Calculated properties

* interstitial F in amorphous In-Zn oxide (In:Zn = 5:1), at a site where it rests at charge -1 as a fluoride ion, with F bonded to In at 2.17 Å, Zn at 2.27 Å, Zn at 2.35 Å, Fermi level at the conduction band minimum, against ½F2: DD-PBE0 (remark: a learned potential made the glass; not checked against measurements; one site in one model) E_form, charge state -1 -2.66 eV
* Cl occupying a lattice O site in a metal/oxide/metal stack of monoclinic HfO2(010) with Mo(110) contacts and a surplus of 5.6 O atoms per nm², N = 9.4×10¹³ cm⁻², m-HfO2 site coordinated to 3 Hf, 10.1 Å from the electrode's outermost plane at interface 1: HSE06 (remark: one site in one model; not checked against measurements) ΔE_f at the gate-electrode Fermi level, Cl2 and O2 molecules as references 5.09 eV
* GeO2/Ge(001) interface with a nearby oxygen vacancy, 5.1 Å into the amorphous GeO2 from interface 2, total charge 0, reaction: Ge-Ge + H2 → Ge-H + H-Ge: HISS (remark: one path at one site in one model; may include a change elsewhere in the stack; not checked against measurements) activation energy of the forward reaction 1.64 eV, reverse activation energy 2.92 eV, total-energy change from initial to final state -1.28 eV
* amorphous multicomponent oxide with In, Ga and Zn cations in a mole ratio of 4:2:3, O atom (bonded to 3 In; 3.19 Å from the defect) at interstitial H (charge -1; as a hydroxyl; nearest metals In at 2.6 Å, In at 2.7 Å, In at 2.8 Å, In at 2.8 Å and Zn at 3.1 Å): r2SCAN (remark: not checked against measurements; a learned potential made the glass; it may ionize in a larger cell; metals trap two of the electrons, and in HSE06 such forms are almost never as stable as charge +1; includes a lasting rearrangement of the glass; without the cell's charged background, about 0.2 eV higher per unit of positive charge; with the core hole its sign may differ) initial-state O 1s binding energy relative to the average for oxygen in the defect-free film -0.57 eV, initial-state O 1s core-level shift (CLS) from the same atom's binding energy in the pristine structure -0.10 eV
* magnesium and zirconium co-doped GaN, rocksalt phase, at 25% and 25% of the cation sites, respectively, 0 GPa, Ga24Mg12Zr12N48 quasirandom supercell, single configuration: LDA (remark: not checked against measurements) a lattice parameter 4.329 Å
* N2H4 adsorbed on hydroxylated hexagonal La2O3(0001) with 10.0 OH per nm², molecular adsorbate, areal density 0.83 nm⁻²: r2SCAN+rVV10 (remark: distant slab atoms move, so it may depend on the cell's size; one of several forms of this termination; the surface is metastable, as it has a lower form; a bond of the surface opens) E_def(surface) 0.31 eV, adsorbate deformation energy 0.02 eV, adsorbate-slab interaction energy, excluding deformation energies -1.34 eV, nonlocal dispersion contribution to the adsorption energy -0.22 eV, ΔE_ZPE on adsorption 0.08 eV, highest-frequency harmonic mode of the adsorbate 3504 cm⁻¹
* methylated amorphous SiO2 (a model of SiOCH), with 2.8 Si-CH3 and 1.4 OH per nm², reaction O-H* + MoOF4 → O-MoOF3* + HF, 1.45 nm² cell, gas at 10 Pa: transition-state theory on ωB97M-V//r2SCAN+rVV10 (remark: not checked against measurements; one patch of a glass that a learned potential made; the slab may have a lower form) k_B T² d ln k_des/dT for the gaseous product at 250 °C 0.43 eV, log10 of the desorption rate constant of the gaseous product in s⁻¹ at 250 °C 12.0
* 4H-carborundum, point defect Mo_Si, 4H, Si(k) site, q = +2: HSE06 (remark: from a small supercell, whose images affect the defect strongly) molybdenum–carbon distance for the 3 closest carbon neighbors 1.94 Å, stretching force constant between molybdenum and each of its 3 nearest carbon atoms 16.6 eV/Å², Mo–C distance (4th nearest C atom) 1.95 Å, k_stretch(Mo–C) for the 4th nearest C 15.7 eV/Å²
* amorphous multicomponent oxide with In, Ga and Zn cations in a mole ratio of 1:2:1, O atom (neighbours Zn at 1.90 Å (which has 5 O), Zn at 1.96 Å (4 O), In at 2.11 Å (6 O), In at 2.33 Å (5 O); 2.55 Å from the defect) at an O vacancy holding two H (charge 0; as two H on metals; the missing O was bonded to 1 In, 2 Ga and 1 Zn; nearest metals Zn at 1.9 Å, Ga at 2.0 Å, In at 2.2 Å, Ga at 3.0 Å and Ga at 3.2 Å): LAK ΔSCF on r2SCAN geometries (remark: not checked against measurements; a learned potential made the glass; includes a lasting rearrangement of the glass) O 1s BE shift vs. mean O BE of the defect-free film -0.83 eV
* CH2CHCCH adsorbed on Al/Rh-terminated RhAl(110): rev-vdW-DF2 (remark: this method missed its lab check) ΔE_ads (negative for stable adsorption) -2.37 eV, ΔE_form (ref. CH4(g) and H2(g)) 4.53 eV
* the gas-phase ion-pair formation e⁻ + MgF → Mg⁺ + F⁻ + e⁻: r2SCAN-D4//ωB97X-D3(BJ) (remark: not checked against measurements) thermochemical threshold E_th(0 K) 8.80 eV
* gaseous FeCp(CO)2⁻, singlet, anion of: dicarbonyl(cyclopentadienyl)iron: ωB97X-D3(BJ) zero point energy (ZPE) 2.755 eV
* gaseous As(NH2), name: amidoarsenic: ωB97X-D3(BJ) (remark: a ground state's spin is unsure) distance between As and N 1.831 Å
* first intermediate in the aqueous oxidation of the Si-Si bond of Si(GeH3)(SiH3)(OH)-SiH3 (a cluster model of SiGe) by peracetic acid, 3 further explicit waters, etchant at 1 mol/L, multistep oxidation; at this point: adduct: ωB97M-V/SMD//B3LYP-D4 Si-Si Wiberg bond order (bond to the leaving group) 0.91, central Si atomic charge (IAO) 0.72 e, IAO charge q(Si) of the leaving atom 0.32 e
* Ru2Al3 (I4/mmm), point defect Ni_Al, 2a sublattice of Al: LAK + defect scattering theory (remark: not checked against measurements) orientationally averaged specific residual resistivity (dilute limit) 52.1 μΩ cm per at.%
* the gas-phase reaction cyclo[C(CCH)CHCHCHCHCH] → cyclo[C(CCH)CHCHCCHCH] + H: CCSD(T)//PBE0-D3(BJ) (remark: not checked against measurements) reaction enthalpy at 298 K 472.1 kJ mol⁻¹